Computed values

PBEsol gives Tl2NiSnTe4 (I-42m) an enthalpy of formation of -0.1 eV atom⁻¹.
r2SCAN+rVV10 gives TaSnPt$_2$Se$_8$ (tantalum tin platinum selenide) (#10) (remark: doubtful: it includes the strain energy of another functional's geometry) an enthalpy of formation of -0.5 eV atom⁻¹.
PET-MAD-S 1.6 (machine-learned potential) predicts that ordered SnWS$_{3.5}$Se$_{0.5}$ (#156) (remark: doubtful: it includes the strain energy of another functional's geometry) has an enthalpy of formation of -0.4 eV atom⁻¹.
PET-OMat-S (machine-learned potential) predicts that PdPtSi (palladium platinum silicide) (#189) has an enthalpy of formation of -0.7 eV atom⁻¹.
optB88-vdW gives CsAu2Br3 (Cmcm) (remark: doubtful: it includes the strain energy of another functional's geometry) an enthalpy of formation of -0.8 eV atom⁻¹.
PBEsol predicts that Pb2CuO2Br (R-3m) has an enthalpy of formation of -0.9 eV atom⁻¹.
PBEsol predicts that a sheet of Nb2SeTe3 has an enthalpy of formation of -0.5 eV atom⁻¹.
PBEsol predicts that CaMgW$_2$O$_8$ (calcium magnesium tungsten oxide) (#82) has an enthalpy of formation of -2.5 eV atom⁻¹.
LDA predicts that Ag5CuSn6 (P-3m1) has an enthalpy of formation of 0.0 eV atom⁻¹.
r²SCAN gives CuZr (Pm-3m) an enthalpy of formation of -0.1 eV atom⁻¹.
PBE gives Mn2SeTe (R3m) (remark: not the ground state; doubtful) an enthalpy of formation of -0.2 eV atom⁻¹.
PBE predicts that SiSeI2 (C2/m) (remark: doubtful: it includes the strain energy of another functional's geometry) has an enthalpy of formation of 0.0 eV atom⁻¹.
vdW-DF-C09 predicts that PdSeTe (#156) (remark: doubtful: it includes the strain energy of another functional's geometry) has an enthalpy of formation of -0.3 eV atom⁻¹.
LDA gives ordered Ge$_{0.75}$Sn$_{0.25}$ (#156) an enthalpy of formation of 0.1 eV atom⁻¹.
r²SCAN gives YInN$_2$ (yttrium indium nitride) (#166) (remark: doubtful: it includes the strain energy of another functional's geometry) an enthalpy of formation of -1.0 eV atom⁻¹.
PBEsol gives Ge$_4$WZrO$_8$ (#10) an enthalpy of formation of -1.8 eV atom⁻¹.